Simulation summary

Task: estimate the GFN1-xTB (tight binding) result for Ti3GeO8 (space group No. 8) (biaxially strained by -3% in the (100) plane) (remark: doubtful).
Answer: hole mass (harmonic mean over directions) 4.614 m_e